According to transition-state theory on r2SCAN+rVV10, the etch step (*O)SiF3 + HCl(g) → *OH + SiClF3(g) (HCl breaking the last Si-O back bond; once the site has reacted with 2 HF) on amorphous SiO2 surface with 1.4 free OH/nm² (at the Si that starts bonded to F at 1.56, F at 1.57, F at 1.58 and O at 1.59 Å, whose 1.59 Å bond breaks, 1.45 nm² cell) (remark: this method missed its lab check on barriers; one patch of a glass that a learned potential made; one site of one small amorphous model; the surface is metastable, as it has a lower form) has a log10(r/s⁻¹) for barrier crossing per vacant site from the gas at 1 Torr and 25 °C of -13.1, a log10(r/s⁻¹) for barrier crossing per vacant site from the gas at 1 Torr and 250 °C of -6.7, a log10(r/s⁻¹) for barrier crossing per vacant site from the gas at 1 Torr and 600 °C of -3.2, a log10 k (k in s⁻¹, reaction from the adsorbed state, 25 °C) of -9.6, a log10 k (k in s⁻¹, reaction from the adsorbed state, 250 °C) of -0.5 and a log10 k (k in s⁻¹, reaction from the adsorbed state, 600 °C) of 4.3.